First-principles data

- SiC (P6₃mc), recoiling C atom, one simulation of a 42.8 eV primary knock-on atom with 4 bonds to Si on one of the crystallographically distinct 4H sites, supercell of 192 atoms at 0 K, launched towards one bonding partner roughly 3° off their axis, 3° from the direction to a bonded atom and 68° from the c axis, along a line missing the silicon atom 1.9 Å ahead by 0.1 Å: PBEsol on r2SCAN geometries (remark: not checked against measurements) stored defect energy after relaxation 14.98 eV
- Ge (Fd-3m), recoiling Ge atom, 144-atom simulation box at 0 K, 4 bonded Ge neighbours, knock-on along [-1 0.19 0] at 47° to the direction towards one of them, Ge atom 4.5 Å forward along the recoil axis and 1.5 Å off it: r2SCAN molecular dynamics (remark: not checked against measurements) stored defect energy after relaxation (20.6 eV PKA) 6.12 eV
- SiO₂, recoiling O atom, α-quartz prototype, PKA CN = 2 (Si), N = 180 atoms, T = 0 K, v0 along [-0.78 1 -0.22 -0.16], 89° to a PKA→neighbor bond, impact parameter b = 0.8 Å for O 3.5 Å downrange, E_PKA = 13.1 eV, single run: RPBE on r2SCAN geometries (remark: not checked against measurements) stored defect energy after relaxation 7.50 eV
- Si₃N₄, recoiling N atom, β-Si₃N₄ structure, PKA off the threefold axes with 3 Si neighbors, 182-atom supercell, 0 K, recoil away from one neighbor at ~3° to that bond axis, 54° from the direction to a bonded neighbor, 93° from the c axis, impact parameter 0.2 Å with the N atom 4.2 Å ahead, single trajectory, PKA energy 20.6 eV: r²SCAN (remark: not checked against measurements) stored defect energy after relaxation 10.34 eV